Calculated properties

crystal & symmetry & system & functional & result & lab value \\
\hline
W2B & I4/mcm & - & r²SCAN & D_calc 17.09 g/cm3; E_compound − E_competing phases -13 meV per atom; crystal binding energy relative to isolated atoms 7.64 eV atom⁻¹; density of states at the Fermi energy 0.54 per eV per atom & density 17.09 g/cm³ (tetragonal, theoretical (X-ray) density) \\
triclinic LiMo3Re3Te8 & P1 & - & r²SCAN+rVV10 & volume 24.3 Å³ per atom & - \\
monoclinic AlLiNi2O6 & C2/m & - & r²SCAN+U+rVV10 & formation enthalpy -1.63 eV atom⁻¹ & - \\
trigonal C16Ca4Hg2NaTl & P-3m1 & - & r²SCAN+rVV10 & D_calc 4.58 g/cm3; E_compound − E_competing phases 51 meV per atom; crystal binding energy relative to isolated atoms 5.84 eV atom⁻¹; density of states at the Fermi energy 0.23 per eV per atom & - \\
orthorhombic AgCs2Se4V & Fddd & - & r²SCAN+rVV10 & shear modulus of elasticity 6 GPa; Young's modulus (Y) 15 GPa & - \\
trigonal HfMo2O8 & P-3m1 & - & r²SCAN+rVV10 & hole self-trapping energy 0.73 eV; STH level depth 1.77 eV & - \\
Y10Rh3Pd27 & I4/m & - & PBEsol & B_0 150 GPa & - \\
orthorhombic Ac2AgS(111) & Cmcm & - & r²SCAN+rVV10 & electron work function 2.70 eV & - \\
tetragonal N4TaZr3 & P4/mmm & - & r²SCAN & shear modulus of elasticity 153 GPa; Young's modulus (Y) 389 GPa & - \\
monoclinic NaO6PaSrZr & P21 & - & r²SCAN & B_0 115 GPa & - \\
monoclinic F6NbO2V & Cm & - & HSE06 & calculated energy gap 4.37 eV & - \\
monoclinic Cu6O8Pt & P2/m & - & r²SCAN & shear modulus of elasticity 24 GPa; Young's modulus (Y) 65 GPa & - \\
monoclinic Be12Cu8Sc4Zn3Zr2(112) & C2/m & - & r²SCAN & surface energy σ 2.00 J m⁻² & - \\
tetragonal B2Nb2Ru5Si & P4/mbm & - & r²SCAN & B_0 296 GPa & - \\
tetragonal FeNb2O3(100) & P4/mmm & - & PBEsol & surface energy σ 1.36 J m⁻² & - \\
tetragonal AgCuSnTe4Zn & I-4 & - & r²SCAN+rVV10 & formation enthalpy -0.23 eV atom⁻¹ & - \\
hexagonal AlHO2 & P63/mmc & - & r²SCAN & formation enthalpy -2.46 eV atom⁻¹ & Al2O3(H2O) (boehmite, Cmcm): formation enthalpy -1980.7 kJ/mol (298 K) \\
LiGaGe3P4 & P21/m & - & r²SCAN & net spin moment 0.00 μB/atom & - \\
hexagonal KNO2Ti2 & P63/mmc & - & r²SCAN & shear modulus of elasticity 102 GPa; Young's modulus (Y) 254 GPa & - \\
trigonal CoLi2O2(0001) & P-3m1 & - & r²SCAN+U+rVV10 & surface energy σ 0.68 J m⁻² & - \\
cubic Ga2Na3O12P3 & Ia-3d & - & r²SCAN & net spin moment 0.00 μB/atom & - \\
orthorhombic AuIn2PdRh(511) & Cmmm & - & RPBE & RPBE adsorption energy of H -0.17 eV & - \\
tetragonal BiNi2Y5(001) & I4/mcm & no spin & r²SCAN & electron work function 3.76 eV & - \\
rhombohedral C2N2SrZr3 & R-3m & - & r²SCAN & B_0 192 GPa & - \\